compound & space group & case & method & result \\
\hline
Hg2ZnTe3 & Imm2 & (010)-oriented surface, film thickness 20.6 Å & rSCAN & conduction band minimum below the vacuum level 4.56 eV \\
CdHgSSe & P3m1 & (11-20) surface, 8.6 Å film & GGA-PBE & conduction band minimum below the vacuum level 4.63 eV \\
Ag2CuAl2 & - & (001) film, approximately 9 Å in thickness, {110}-oriented in the parent tetragonal frame, gold in place of the outermost silver & r²SCAN & vacuum work function 4.54 eV \\
tantalum(IV) carbide (TaC) & - & (001) film, ~9 Å thick, outermost Ta replaced by Ti & GGA-PBE & DOS within ~0.2 eV of EF 0.267 states/eV per atom \\